* α-quartz SiO2 in P3221, interstitial C, charge -1, spin 1/2, about C1 symmetry, nucleus: O with 2 Si at 1.62 to 1.63 Å, 2.76 Å from the atom with the most spin: DD-PBE0 on HSE06 geometries isotropic ¹⁷O hyperfine coupling a -4.47 MHz, axial ¹⁷O hyperfine coupling b (A∥ = a + 2b) -2.09 MHz, quadrupole coupling eQVzz/h of ¹⁷O -5.17 MHz, net spin on the atom (in its Voronoi cell) 0.012 electrons
* monoclinic HfO2 in P21/c, C at an interstitial site, charge -1, spin 1/2, about C1 symmetry, nucleus: O with 4 Hf at 2.12 to 2.32 Å, 2.64 Å from the atom with the most spin: DD-PBE0 on HSE06 geometries (remark: this charge is never the stable one) isotropic ¹⁷O hyperfine coupling a -4.89 MHz, axial ¹⁷O hyperfine coupling b (A∥ = a + 2b) -2.74 MHz, net spin on the atom (in its Voronoi cell) 0.019 electrons